First-principles data

Calculations on HfAl in Cmcm, No. 63 (exactly stoichiometric) with RPBE + transition-state theory with r2SCAN vibrations (remark: the same calculation in r2SCAN missed its lab check on diffusion in compounds; a lower path may exist) yield a local Arrhenius slope at 300 °C, as an activation energy, of the net-transport (not tracer) diffusivity of Al in the b direction of 4.46 eV, a log10 D_Al (cm²/s) at 100 °C, ∥ b, net transport, not tracer of -59.7, a log10 D_Al (cm²/s) at 300 °C, ∥ b, net transport, not tracer of -38.7 and a log10 D_Al (cm²/s) at 400 °C, ∥ b, net transport, not tracer of -32.9.

Calculations on the gas-phase reaction Al(CH3CH(CH3)O)(CH3)2 + Si(CH3)(OSiH3)3 → Al(CH3)3 + Si(OSiH3)3(OCH(CH3)2) (second reactant: a molecular model of a methyl; surface modeled: a low-k organosilicate) with r2SCAN-D4//ωB97X-D3(BJ) (remark: not checked against measurements) yield an enthalpy of reaction at 298 K of 33.3 kJ mol⁻¹.

With HSE06 hybrid DFT, we obtain for Zr-site Se in free-standing 1T-ZrSe2 single layer (remark: the defect holds the carrier little better than the perfect sheet does; such values missed their lab check) a (+2/0) level relative to the valence band maximum of -0.30 eV, a (+2/0) level's depth below the conduction band minimum of 1.51 eV and an ε(+2/0) vs. vacuum of -6.48 eV.

Calculations on the third intermediate in the aqueous cleavage of the Si-N bond of Si(NH2)3-NHSiH3 (a cluster model of silicon nitride) by HF with HCl (3 further explicit waters, etchant at 1 mol/L, its parts already together, associative path; at this point: adduct) with ωB97M-V/SMD//B3LYP-D4 yield a Wiberg bond order between the central Si and the leaving N of 0.67, a net atomic charge of the silicon centre from intrinsic atomic orbitals of 1.78 e and a net atomic charge of the leaving N from IAO population analysis of -1.19 e.

Calculations on the reaction [C4H7O]* + Hf(OtBu)4 → OtBu* + [C4H7O]Hf(OtBu)3* (Hf(OtBu)4 = tetrakis(tert-butoxo)hafnium) at a full inhibitor layer of butanal (bound by butanal → C4H7O* + ½ H2; 3.8 per nm²), less one molecule per cell, on bare Ru(0001) (1.57 nm² cell) with r2SCAN+rVV10 (remark: not checked against measurements) yield an apparent activation energy relative to the separated reactants of 1.11 eV, a surface reaction barrier starting from the adsorbed state of 2.38 eV and an adsorbed-product state energy with respect to the isolated reactants of -0.66 eV.

With r2SCAN meta-GGA, we obtain for an O atom (bonded to 3 Ga; 3.41 Å from the defect) at interstitial H (charge +1; as a hydroxyl; nearest metals Zn at 2.3 Å, Zn at 2.4 Å, Zn at 2.5 Å, Zn at 2.8 Å and Zn at 3.2 Å) in amorphous Ga-Zn-O with Ga:Zn = 1:1 (remark: such values missed their lab check; a learned potential made the glass) a ¹⁷O quadrupole coupling constant (C_Q) of 3.99 MHz and a quadrupolar asymmetry of 0.26.

With rev-vdW-DF2, we obtain for an adsorbed CH3O layer on Si-terminated h-MoSi2(10-11) (simulation cell of 1.07 nm² in the surface plane) (remark: the surface itself rearranges) a work function of the adsorbate-covered surface at 5.6 per nm² of 3.47 eV, a q_Bader per adsorbate (average, 5.6 nm⁻²) of -0.83 e, a work function of the adsorbate-covered surface at 6.6 per nm² of 3.06 eV, a q_Bader per adsorbate (average, 6.6 nm⁻²) of -0.84 e, a work function of the adsorbate-covered surface at 8.4 per nm² of 3.01 eV and a q_Bader per adsorbate (average, 8.4 nm⁻²) of -0.83 e.

With r2SCAN + Boltzmann transport with a constant mean free path, we obtain for Ta3Ge in I-4 (r2SCAN structure) (remark: this method missed its lab check) a nH(295 K) from the magnitude of the mean Hall coefficient of 0.715 ×10²² cm⁻³ and a Hall mobility per nanometre of carrier mean free path (T = 295 K) of 2.61 cm²/Vs.

Calculations on tetragonal (P42/nmc) ZrO2 with La on 12.5% of the cation sites and compensating vacancies on 3.12% of the O sites, with the dopants filling adjacent cation planes in turn, normal to the polar phase's a axis (stress-free, Zr28La4O62 cell) with HSE06 hybrid DFT (remark: not checked against measurements; the tetragonal cell is distorted, and is tetragonal only on average) yield a calculated bandgap energy (counting any defect levels) of 5.56 eV.

With harmonic transition-state theory on optB88-vdW//rev-vdW-DF2, we obtain for the bond-breaking step SiF2* → SiF* + F* on oxygen-precovered molybdenum (110), 10.7 O nm⁻² (simulation cell of 1.12 nm² in the surface plane) (remark: the same calculation in rev-vdW-DF2 missed its lab check on clean surfaces' barriers; the layer has a lower arrangement that the search missed; the layer rearranges into a higher form than its reference, and a lower one may exist) a log10 of the reverse rate constant in s⁻¹ at 300 °C, per site at unit coverages of 3.5.

With scalar-relativistic ωB97M-V, we obtain for an isolated pair of neutral Mo and In atoms (lowest electronic state found, spin-unrestricted) (remark: unlike r2SCAN's) an excess of α over β electrons at an interatomic distance of 2 Å of 3.

Calculations on interstitial H in amorphous In-Zn oxide (In:Zn = 1:1) (162-atom sample no. 3) with DD-PBE0 (remark: a learned potential made the glass; not checked against measurements) yield a +1/-1 charge-state transition level measured downward from the CBM (each charge at its preferred site, non-hydride configurations excluded at -1) of -1.02 eV and an energy separation EC − ET for the +1/-1 transition between the lowest-energy sites of the two charge states of -0.80 eV.

With r2SCAN meta-GGA, we obtain for an O atom (bonded to 3 In and 1 Zn; 3.81 Å from the defect) at an O vacancy (charge 0; the missing O was bonded to 1 In, 1 Ga and 1 Zn; nearest metals Ga at 1.6 Å, Zn at 1.7 Å, In at 2.3 Å, In at 3.0 Å and Zn at 3.1 Å) in amorphous 4:2:3 indium-gallium-zinc oxide (remark: such values missed their lab check; a learned potential made the glass) a ¹⁷O quadrupole coupling constant (C_Q) of 4.17 MHz and a quadrupolar asymmetry of 0.14.

Calculations on a Zn atom (bonded to 5 O; 2.87 Å from the defect) at an O vacancy holding one H (charge -1; as H on metal; the missing O was bonded to 3 In; nearest metals In at 1.9 Å, In at 2.0 Å, In at 2.4 Å, In at 2.7 Å and Zn at 4.0 Å) in amorphous In-Zn-O with In:Zn = 5:1 with r2SCAN meta-GGA (remark: not checked against measurements; a learned potential made the glass; the structure isn't a minimum in HSE06; it may ionize in a larger cell; metals trap two of the electrons, and in HSE06 such forms are almost never as stable as charge +1; without the cell's charged background, about 0.2 eV higher per unit of positive charge; with the core hole its sign may differ) yield a Zn 1s binding energy shift without final-state effects, relative to the Zn average in the defect-free film of -0.07 eV and an initial-state zinc 1s core-electron binding energy minus that of the same atom without the defect of 0.04 eV.

Calculations on an In atom (neighbours O at 2.09, 2.09, 2.10 and 2.24 Å; nearest metal Ga at 3.09 Å; 1.73 Å from the defect) at an O vacancy (charge +1; the missing O was bonded to 1 In and 2 Ga; nearest metals In at 1.7 Å, Ga at 1.8 Å, Ga at 2.3 Å, Ga at 3.2 Å and Ga at 3.6 Å) in a-InGaZnO4 at a low density of 4.75 g/cm³ with LAK on r2SCAN geometries (remark: not checked against measurements; a learned potential made the glass; the isotropic part lacks core polarization; this form is never the stable one in HSE06) yield an A_iso(¹¹⁵In) of 1557 MHz, a ¹¹⁵In hyperfine coupling tensor principal component (smallest in magnitude) of 1505 MHz, a middle eigenvalue of the In-115 hyperfine matrix (ordered by magnitude) of 1508 MHz and a largest-magnitude principal value of the ¹¹⁵In hyperfine tensor of 1659 MHz.

With harmonic transition-state theory on rev-vdW-DF2, we obtain for Si2H6(ads) → 2 SiH3(ads) on TaSi2(10-12) with Si termination (remark: this method missed its lab check on barriers; it probably has a faster way to split; no saddle, as the path falls straight to the products) a log10 of the reverse rate constant in s⁻¹ at 300 °C, per site at unit coverages of 7.2 and a log10 of the reactive sticking coefficient at 300 °C of 0.0.